Calculated properties

Within r2SCAN with HSE06 band edges, an Al-for-Si substitution (AlSi) in Zn₂SnSiAs₄ (I-4, no. 82) is found to have an acceptor ionization energy (-/0) of 0.02 eV and an E_CBM - E(-/0) of 1.34 eV.